Crystal  Symmetry  Theory  Remark  Average sound velocity vm [km s⁻¹]  Maximum speed of sound in any direction [km s⁻¹]  Speed of the slowest acoustic mode in its slowest direction [km s⁻¹]  Characteristic acoustic impedance of the polycrystalline material [MRayl]  Cahill's glass limit of the phonon thermal conductivity at room temperature [W/(m K)]
rhombohedral CsNb₃O₆  R3̄, no. 148  r2SCAN+rVV10  -  2.53  7.76  1.36  26.1  0.83
monoclinic Ca₈Gd₁₅AuO₃₂  C2/m, no. 12  DFT-r2SCAN  -  2.90  5.56  2.18  31.9  0.81
Sn2SbTe  R-3m  r2SCAN+rVV10  metallic, and in good metals electrons carry most of the heat  1.74  3.71  1.21  22.8  0.37
monoclinic RbHf₃TiN₅  P2₁/m, no. 11  DFT-r2SCAN  -  3.63  6.45  2.67  54.8  1.08